formula; symmetry; system; theory; result
monoclinic ordered Mg0.5Zn0.5MoO4; P2; +0.75% [010]/[001] shear strain; r2SCAN meta-GGA; "strain energy per atom 0.096 meV/atom; stress in shear 0.372 GPa"
monoclinic FeCo6Ga3; P21/m; uniaxial strain ε = -3% along [100]; MACE-MPA-0 (machine-learned potential); "strain energy per atom 7.697 meV/atom; uniaxial stress (tension positive) -7.004 GPa"